When an I atom (bonded to Hf, and to Ni of the surface; one of 2 alike) of intact adsorbed HfI4 on clean NiSi(010) (Pnma setting, b the shortest axis) (coverage 0.89 per nm²) is calculated with PBEsol ΔSCF on r2SCAN+rVV10 geometries (remark: its lab check passed, but had no case like this; the thin slab distorts; the surface is metastable, as it has a lower form; partly dissociated, with a bond stretched by over 18%; at best metastable, as a reacted form is lower), the I 3d5/2 core-level binding energy relative to E_F (calibrated against one experimental peak) is 619.39 eV.